TiSiC₂ (P3m1) | GGA-PBEsol | theoretical lowest direct bandgap: 1.039 eV
Ge₂NBr (Pmn2₁), 2D slab, thickness 1 layer | HSE06@PBE | theoretical band gap: 1.45 eV
2H-tantalum disulphide (P6₃/mmc), neutral sulfur vacancy, 24-atom supercell, Ta-rich conditions | MACE-MPA-0 (machine-learned potential) (remark: doubtful: it includes the strain energy of another functional's geometry) | formation enthalpy: 0.87 eV
ordered Mg₀.₅Cd₀.₅SnO₃ (R3), neutral cadmium vacancy, 40 atoms per supercell, pure elements as reference | GGA-PBE | formation enthalpy: 5.36 eV
zinc-blende AlAs (F-43m), neutral Al-on-As antisite, 32-atom cell | GGA-PBE | net spin magnetization integrated over the cell: 1.994 μB | highest spin magnetic moment among all atomic sites: 0.149 μB
Sc3Al2N5 (C2/m), (100) surface, 17.7 Å film | GGA-PBEsol | electron affinity χ: 4.60 eV
ZrHf₂S₆ (C2/m) | RPBE (remark: doubtful) | electron effective mass: 0.59 m₀
AgCu₃O₂ (R3̄m) | GGA-PBE | K_0: 66 GPa
MoCrW₂O₁₂ (Cm), 2D slab, thickness 1 layer | vdW-DF-C09 | theoretical lowest direct bandgap: 1.100 eV
α-germanium(II) sulfide | MACE-MPA-0 (machine-learned potential) (remark: doubtful: it includes the strain energy of another functional's geometry) | formation energy from the elements: -0.26 eV per atom [experiment: formation enthalpy = -69 kJ/mol (orthorhombic)]
(112̄0)-oriented AlBaSi surface (P6̄m2), thickness t = 4.3 Å | PET-MAD-S 1.6 (machine-learned potential) | surface energy γ: 0.83 J m⁻²
ordered Al₀.₇₅In₀.₂₅Sb₀.₅As₀.₅ (Pmm2), neutral aluminum vacancy (site 3 of 3), 32 atoms per supercell, pure elements as reference | GGA-PBEsol | formation enthalpy: 2.58 eV